Calculated properties

## BaSrCa2Sn2 (Pmn21)
WC results
remark: doubtful: it includes the strain energy of another functional's geometry
formation enthalpy: -0.72 eV atom⁻¹

## orthorhombic CuSn2 (Pnnm), at the lattice parameters of AuSn2
HISS+SOC results
D(E) averaged from about 0.2 eV below to about 0.2 eV above EF: 0.365 states/eV per atom

## bcc Rb
MS2 results
D(E) averaged from about 0.2 eV below to about 0.2 eV above EF: 0.883 states/eV per atom
Fermi velocity averaged over the Fermi surface: 7.665 10⁵ m/s

## LaInSe2 (R3m)
r²SCAN results
formation enthalpy: -1.53 eV atom⁻¹

## trigonal Ta2TiSiC4 (P3m1)
r²SCAN results
min. optical phonon freq. at Γ (imag. as negative): 64.86 cm^-1

## rhombohedral ScVO3 (R3c)
OFR2 results
remark: doubtful: it includes the strain energy of another functional's geometry
energy of mixing ΔE_mix (reference states: V2O3 and Sc2O3, both in space group R-3c): 18.10 meV per atom

## triclinic ZnGa2STe2Se (P1), ε_biax = -0.8% in the (100) plane
PBEsol results
remark: without LO-TO splitting
ω_max(Γ): 316 cm^-1

## tetragonal YHfZn2 (P4/mmm)
r²SCAN results
a: 3.393 Å
c: 6.908 Å
theoretical density: 8.312 g/cc
mean NN distance: 2.903 Å